Simulation summary

PBEsol ΔSCF on HSE06 geometries predicts that a Zn atom (bonded to 3 O at 1.83 to 2.08 Å and 1 N at 2.02 Å; bonded to the added N; 0.2 Å into the amorphous InGaZnO4 from the interface) at N on O's site with added H (charge 0; 0.7 Å into the amorphous InGaZnO4 from the interface) in a stack of a-Al2O3 on a-InGaZnO4 (remark: atoms' shifts narrowly missed their lab check; one small model of the interface; includes a wider rearrangement of the stack) has a core-level Zn 2p binding-energy shift (relative to the same atom without the defect) of 0.45 eV, an initial-state part of the Zn 2p shift (relative to the same atom without the defect) of 0.63 eV and a final-state (screening) part of the Zn 2p shift (relative to the same atom without the defect) of -0.18 eV.

r2SCAN ΔSCF predicts that a Zn atom (with a share of the trapped electrons; neighbours O at 1.96, 2.01 and 2.15 Å; nearest metal Ga at 2.70 Å; 2.2 Å from the defect) at interstitial H (charge -1; as a hydroxyl; nearest metals Zn at 2.2 Å, Zn at 2.4 Å, Zn at 2.5 Å, In at 3.0 Å and In at 3.1 Å) in amorphous In-Ga-Zn oxide (In:Ga:Zn = 3:2:1) (remark: not checked against measurements; a learned potential made the glass; the structure isn't a minimum in HSE06; it may ionize in a larger cell; metals trap two of the electrons, and in HSE06 such forms are almost never as stable as charge +1; without the cell's charged background, about 0.2 eV higher per unit of positive charge) has a core-level Zn 2p binding-energy shift (relative to its element's mean in the defect-free film) of 0.07 eV.